Calculated properties

At the harmonic transition-state theory on r2SCAN+rVV10//rev-vdW-DF2 level, fluorine-assisted abstraction NH₃* + F* → NH₂* + HF* on Mo(321) precovered with 10.8 F per nm² (1.11 nm² surface supercell) (remark: the same calculation in rev-vdW-DF2 missed its lab check on clean surfaces' barriers) shows a log10 of the backward rate constant in s⁻¹ (300 °C, per site at unit coverages) of 8.8.
According to harmonic transition-state theory on RPBE//rev-vdW-DF2, the reaction CF3CHO* → CF3CO* + H* on Ir(111) precovered with 3.9 N per nm² (1.03 nm² cell) has a log10 of the backward rate constant in s⁻¹ (300 °C, per site at unit coverages) of 6.1.
According to harmonic transition-state theory on optB88-vdW//rev-vdW-DF2, Si₃H₈* dissociation into SiH₃SiH₂SiH₂* + H* on ScSi(010) (Sc/Si termination, c < a < b setting) (remark: the same calculation in rev-vdW-DF2 missed its lab check on barriers; an adsorbate has partly split; it probably has a faster way to split) has a log10 of the backward rate constant in s⁻¹ (300 °C, per site at unit coverages) of 8.9.
At the harmonic transition-state theory on r2SCAN+rVV10//rev-vdW-DF2 level, the surface reaction WF₆(ads) + AlH₃(ads) → WF₅(ads) + AlH₃F(ads) on W(110) (remark: the same calculation in rev-vdW-DF2 missed its lab check on barriers; the path may rise further; only an estimate, as no saddle converged) shows a log10 of the backward rate constant in s⁻¹ (300 °C, per site at unit coverages) of -16.2.
At the harmonic transition-state theory on RPBE//rev-vdW-DF2 level, the surface reaction N₂O_ads → N₂_ads + O_ads on Rh(111) with 9.9 × 10¹⁴ cm⁻² of preadsorbed CO (1.01 nm² surface supercell) (remark: the saddle is mainly another motion than the bond's breaking) shows a log10 of the backward rate constant in s⁻¹ (300 °C, per site at unit coverages) of -10.4 and a log10 of the reaction probability per collision from the gas (300 °C, if the layer doesn't block it) of -18.2.
At the harmonic transition-state theory on optB88-vdW//rev-vdW-DF2 level, the reaction Co(CH3CH(CH3)NCHCHNC(CH3)CH3)(iPr-dad)* → Co(iPr-dad)* + CH3CH(CH3)NCHCHNC(CH3)CH3* on Al/Co-terminated CoAl(110) (iPr-dad: 1,4-diisopropyl-1,4-diazabutadiene) (remark: the same calculation in rev-vdW-DF2 missed its lab check on barriers; the barrier may be far too high, as the path may not begin at the reactant's lowest pose) shows a log10 of the backward rate constant in s⁻¹ (300 °C, per site at unit coverages) of 3.0.
According to harmonic transition-state theory on RPBE//rev-vdW-DF2, the reaction Ti(N(CH3)2)3(Cp)* → Ti(N(CH3)2)3* + (Cp)* on Si-terminated C49-TiSi2(021) (axes a < c < b) (remark: only an estimate, as no saddle converged) has a log10 of the backward rate constant in s⁻¹ (300 °C, per site at unit coverages) of 2.4 and a log10 of the reaction probability per collision from the gas (300 °C) of -23.0.
According to harmonic transition-state theory on optB88-vdW//rev-vdW-DF2, the dissociation of adsorbed Si₂H₆ into 2 adsorbed SiH₃ on Ru(0001) at an acac precoverage of 2.5 nm⁻² (1.59 nm² cell, acac: acetylacetonate) (remark: the same calculation in rev-vdW-DF2 missed its lab check on clean surfaces' barriers) has a log10 of the backward rate constant in s⁻¹ (300 °C, per site at unit coverages) of 6.2.
At the harmonic transition-state theory on rev-vdW-DF2 level, the reaction SiH₃CH₃* → SiH₂CH₃* + H* on Si-terminated tetragonal MoSi₂(112) precovered with 1.8 C₆H₆ per nm² (1.65 nm² surface supercell) (remark: this method missed its lab check on clean surfaces' barriers; an adsorbed state may be short-lived) shows a log10 of the backward rate constant in s⁻¹ (300 °C, per site at unit coverages) of 2.9.
According to harmonic transition-state theory on RPBE//rev-vdW-DF2, the reaction Si3H8* → SiH3SiH2SiH2* + H* on Si/Ti-terminated Ti5Si3(0001) (remark: the program warned about an electronic state; an adsorbate has partly split; it probably has a faster way to split) has a log10 of the backward rate constant in s⁻¹ (300 °C, per site at unit coverages) of -3.2.
According to harmonic transition-state theory on RPBE//rev-vdW-DF2, the reaction SiH2Cl2* → SiH2Cl* + Cl* on Co/Si-terminated CoSi(100) precovered with 13.7 Si per nm² (1.17 nm² cell) has a log10 of the backward rate constant in s⁻¹ (300 °C, per site at unit coverages) of -5.4 and a log10 of the reaction probability per collision from the gas (300 °C) of -12.4.
At the harmonic transition-state theory on optB88-vdW//rev-vdW-DF2 level, the reaction Al(C2H5)(Cp)* → Al(C2H5)* + (Cp)* on Al-terminated Ni2Al3(10-11) (remark: the same calculation in rev-vdW-DF2 missed its lab check on barriers; the saddle has no imaginary mode on a rigid slab) shows a log10 of the backward rate constant in s⁻¹ (300 °C, per site at unit coverages) of 6.9.
At the harmonic transition-state theory on optB88-vdW//rev-vdW-DF2 level, the reaction SiHCl₃* → SiCl₃* + H* on Ni-terminated δ-Ni₂Si(100) (axes b < a < c) precovered with 2.9 PF₃ per nm² (1.05 nm² surface supercell) (remark: the same calculation in rev-vdW-DF2 missed its lab check on clean surfaces' barriers; the layer rearranges into a higher form than its reference, and a lower one may exist) shows a log10 of the backward rate constant in s⁻¹ (300 °C, per site at unit coverages) of 8.6 and a log10 of the reaction probability per collision from the gas (300 °C, if the layer doesn't block it) of 0.0.
At the harmonic transition-state theory on r2SCAN+rVV10//rev-vdW-DF2 level, the dissociation of adsorbed CH₄ into adsorbed CH₃ and adsorbed H on the Si-terminated (110) surface of Mo₃Si precovered with 7.4 CH₃ per nm² (1.35 nm² surface supercell) (remark: the same calculation in rev-vdW-DF2 missed its lab check on clean surfaces' barriers; the layer rearranges into a lower form than its reference; the layer has a lower arrangement that the search missed; the barrier may be too high, as the path starts above the reactants' lowest state; the layer rearranges into a higher form than its reference, and a lower one may exist) shows a log10 of the backward rate constant in s⁻¹ (300 °C, per site at unit coverages) of 9.2.
According to harmonic transition-state theory on RPBE//rev-vdW-DF2, the reaction Al(hfac)(CH3)* → Al(CH3)* + hfac* on Al/Cu-terminated θ-CuAl2(101) (hfac: hexafluoroacetylacetonate) (remark: the surface itself rearranges; the saddle has no imaginary mode on a rigid slab) has a log10 of the backward rate constant in s⁻¹ (300 °C, per site at unit coverages) of 12.0.
According to harmonic transition-state theory on r2SCAN+rVV10//rev-vdW-DF2, the reaction SiH3CH3* → SiH2CH3* + H* on Si-terminated CoSi2(111) precovered with 2.7 Me-amd per nm² (1.49 nm² cell, Me-amd: N,N'-dimethylacetamidinate) (remark: the same calculation in rev-vdW-DF2 missed its lab check on clean surfaces' barriers; an adsorbed state may be short-lived; the layer rearranges into a lower form than its reference; the layer has a lower arrangement that the search missed; counts from the reactant's rearranged layer; the top may be too high, as its layer is in a higher form than the reactant's) has a log10 of the backward rate constant in s⁻¹ (300 °C, per site at unit coverages) of -0.6.
According to harmonic transition-state theory on RPBE//rev-vdW-DF2, the elementary step C₂H₆* + * → C₂H₅* + H* on Mo₅Si₃(110) with Si termination (remark: the barrier may be too low, as DFT didn't follow the whole path) has a log10 of the backward rate constant in s⁻¹ (300 °C, per site at unit coverages) of 0.8 and a log10 of the reaction probability per collision from the gas (300 °C) of -15.3.
At the harmonic transition-state theory on RPBE//rev-vdW-DF2 level, the reaction SiH₂Cl₂* → SiHCl₂* + H* on Ru/Si-terminated CsCl-type RuSi(110) precovered with 14.4 Si per nm² (0.97 nm² surface supercell) (remark: the surface itself rearranges) shows a log10 of the backward rate constant in s⁻¹ (300 °C, per site at unit coverages) of 2.6.
At the harmonic transition-state theory on optB88-vdW//rev-vdW-DF2 level, the surface reaction Al(CH₃)₃(ads) + NiCl₂(ads) → Al(CH₃)₃Cl(ads) + NiCl(ads) on Ni(111) (remark: the same calculation in rev-vdW-DF2 missed its lab check on barriers; a bond is so stretched that an adsorbate may be little more than its pieces; only an estimate, as no saddle converged) shows a log10 of the backward rate constant in s⁻¹ (300 °C, per site at unit coverages) of 10.9.
At the harmonic transition-state theory on r2SCAN+rVV10//rev-vdW-DF2 level, the reaction CH2C(CH2)N* → CH2C(CH)N* + H* on Al/Cu-terminated η2-CuAl(001) (axes b < c < a) (remark: the same calculation in rev-vdW-DF2 missed its lab check on barriers; the surface itself rearranges) shows a log10 of the backward rate constant in s⁻¹ (300 °C, per site at unit coverages) of 6.3.
According to harmonic transition-state theory on optB88-vdW//rev-vdW-DF2, Pt(cyclo-CCHCHCHCH)* → Pt* + cyclo-CCHCHCHCH* on Pt(111) (remark: the same calculation in rev-vdW-DF2 missed its lab check on barriers; the saddle has no imaginary mode on a rigid slab) has a log10 of the backward rate constant in s⁻¹ (300 °C, per site at unit coverages) of 11.1.
According to harmonic transition-state theory on rev-vdW-DF2, scission of Si₂H₆* into SiH₃SiH₂* and H* on Si-terminated MnP-type RhSi(011) (cell axes ordered b < a < c) (remark: this method missed its lab check on barriers; an adsorbate has partly split; further bonds break past the saddle) has a log10 of the backward rate constant in s⁻¹ (300 °C, per site at unit coverages) of 4.2.
At the harmonic transition-state theory on r2SCAN+rVV10//rev-vdW-DF2 level, the splitting of H₂* into 2 H* on Al-terminated Al₃Ta(110) with Al precoverage of 17.2 per nm² (1.4 nm² surface supercell) (remark: the same calculation in rev-vdW-DF2 missed its lab check on clean surfaces' barriers) shows a log10 of the backward rate constant in s⁻¹ (300 °C, per site at unit coverages) of 2.7 and a log10 of the reaction probability per collision from the gas (300 °C) of -10.7.
According to harmonic transition-state theory on RPBE//rev-vdW-DF2, OH(ads) → H(ads) + O(ads) on Ni/Si-terminated NiSi(111) with a preadsorbed O coverage of 13.0 nm⁻² (1.16 nm² surface supercell) (remark: the surface itself rearranges; the layer rearranges into a lower form than its reference; an adsorbed state may be short-lived; the layer has a lower arrangement that the search missed; may include a further rebuilding of the surface; may be too fast, as any rise to the separated fragments isn't counted) has a log10 of the backward rate constant in s⁻¹ (300 °C, per site at unit coverages) of 5.0.
At the harmonic transition-state theory on RPBE//rev-vdW-DF2 level, the reaction Zr(CH3O)(MeCp)2(CH3)* → Zr(cyclo[C(CH3)CHCCHCH])(CH3O)(MeCp)(CH3)* + H* on Al-terminated D023-ZrAl3(110) shows a log10 of the backward rate constant in s⁻¹ (300 °C, per site at unit coverages) of 1.2 and a log10 of the reaction probability per collision from the gas (300 °C) of -17.6.
At the harmonic transition-state theory on r2SCAN+rVV10//rev-vdW-DF2 level, the reaction Al(C2H5)2(Cp)* → Al(C2H5)2* + (Cp)* on Al/Ru-terminated RuAl(110) (remark: the same calculation in rev-vdW-DF2 missed its lab check on barriers; the slab's lower magnetic state isn't used) shows a log10 of the backward rate constant in s⁻¹ (300 °C, per site at unit coverages) of 7.3 and a log10 of the reaction probability per collision from the gas (300 °C) of 0.0.
According to harmonic transition-state theory on r2SCAN+rVV10//rev-vdW-DF2, the reaction SiH2I2* → SiH2I* + I* on Si-terminated PtSi(011) (axes b < a < c) precovered with 4.4 PF3 per nm² (1.58 nm² surface supercell) (remark: the same calculation in rev-vdW-DF2 missed its lab check on clean surfaces' barriers; the layer rearranges into a lower form than its reference; an adsorbed state may be short-lived; the surface itself rearranges; the layer rearranges into a higher form than its reference, and a lower one may exist; the layer has a lower arrangement that the search missed; the search may have missed a lower arrangement of the layer) has a log10 of the backward rate constant in s⁻¹ (300 °C, per site at unit coverages) of 1.2.
According to harmonic transition-state theory on optB88-vdW//rev-vdW-DF2, Si₃H₈* → SiH₃SiH₂SiH₂* + H* on Si-terminated IrSi(011) (b < a < c) with 5.1 F nm⁻² preadsorbed (1.57 nm² surface supercell) (remark: the same calculation in rev-vdW-DF2 missed its lab check on clean surfaces' barriers) has a log10 of the backward rate constant in s⁻¹ (300 °C, per site at unit coverages) of 1.1.
According to harmonic transition-state theory on r2SCAN+rVV10//rev-vdW-DF2, the decomposition of SiHCl₃* to SiHCl₂* + Cl* over silicon-terminated TaSi₂(101̄2) with preadsorbed bromine (7.9 atoms/nm²) (1.53 nm² surface supercell) (remark: the same calculation in rev-vdW-DF2 missed its lab check on clean surfaces' barriers; the surface itself rearranges; the layer rearranges into a lower form than its reference; the layer rearranges into a higher form than its reference, and a lower one may exist; the layer has a lower arrangement that the search missed; may include a further rebuilding of the surface; only an estimate, as no saddle converged) has a log10 of the backward rate constant in s⁻¹ (300 °C, per site at unit coverages) of -0.6.
At the harmonic transition-state theory on rev-vdW-DF2 level, the reaction Zn(C2H5)(acac)* → Zn(acac)* + C2H5* on Co(0001) (acac: acetylacetonate) (remark: this method missed its lab check on barriers) shows a log10 of the backward rate constant in s⁻¹ (300 °C, per site at unit coverages) of 6.8 and a log10 of the reaction probability per collision from the gas (300 °C) of 0.0.
At the harmonic transition-state theory on RPBE//rev-vdW-DF2 level, SiCl₄* → SiCl₃* + Cl* on Si-terminated tetragonal WSi₂(112) with 14.5 preadsorbed Si atoms/nm² (1.24 nm² surface supercell) (remark: the surface itself rearranges; the search may have missed a lower arrangement of the layer; the saddle is mainly another motion than the bond's breaking) shows a log10 of the backward rate constant in s⁻¹ (300 °C, per site at unit coverages) of -6.6.
According to harmonic transition-state theory on rev-vdW-DF2, the reaction Al(EtCp)(CH3)2* → Al(CH3)2* + (EtCp)* on Al-terminated NiAl(100) (remark: this method missed its lab check on barriers; no saddle, as the path falls straight to the products) has a log10 of the backward rate constant in s⁻¹ (300 °C, per site at unit coverages) of 5.9 and a log10 of the reaction probability per collision from the gas (300 °C) of 0.0.